Computed values

HfAuF6 (#225) by r²SCAN -> density of states N(E) averaged over approximately EF ± 0.2 eV 0.742 states/eV per atom
InAlB2P4 (P3m1) by r2SCAN+D3(BJ) (remark: doubtful: the gap is so narrow that the bands may be crossed or inverted) -> calculated VBM–CBM gap 0.09 eV
BeCdSi2As4 (#82) by MACE-MPA-0 (machine-learned potential) (remark: without LO-TO splitting) -> highest optical phonon frequency at Γ 439 cm^-1
Pd2AuMg (#131) by PBEsol -> ΔHf -0.46 eV atom⁻¹
BaCoSeSO8 (#8), up-up-down magnetic order by r²SCAN -> calculated VBM–CBM gap 1.60 eV
Sb8Se5STe6 (#8), ε_[100] = +3%, uniaxial by r2SCAN+D3(BJ) -> cell parameter a 40.99 Å, lattice constant b 4.119 Å, c 7.155 Å, D_calc 5.967 g/cm^3, average nearest-neighbor distance 2.851 Å, shortest Se–neighbor distance in the first coordination shell 2.726 Å
Li3CuF6 (#146) by PBEsol (remark: doubtful: the cells may be in different spin or electronic states, so their differences needn't come from the stated change) -> net magnetization 0.20 Bohr magnetons per atom
Lu2S3 (lutetium sulfide) (#62), ε_[001] = -1%, uniaxial by PET-OMat-S (machine-learned potential) -> ΔE vs. the undeformed cell 0.474 meV/atom, tension-positive uniaxial stress -0.755 GPa
K2NiPbO4 (#10), ferromagnetic (100) sheets with alternating magnetization by HISS -> calculated VBM–CBM gap 3.17 eV
Kr (krypton) (#225) by LDA -> median energy of optical transitions 12.05 eV, energy with respect to the hexagonal close-packed structure 0.01 meV/atom
Sn9Si7 (#156), -0.75% (0001) biaxial strain by HSE06 -> calculated VBM–CBM gap 0.00 eV
AgSb2Br12 (#2) by optB88-vdW -> volume 29.3 Å^3/atom
HfTi7O16 (#1), ε_[001] = -1%, uniaxial by GFN1-xTB (tight binding) (remark: doubtful) -> average electron effective mass 3.22 m_e
ScAl3C3 (P63/mmc) by PBEsol -> ΔHf -0.38 eV atom⁻¹
HI (Pnma) by rev-vdW-DF2 -> ΔHf -0.17 eV atom⁻¹
MoWFe2As4 (#6) by r²SCAN -> net magnetization 0.59 Bohr magnetons per atom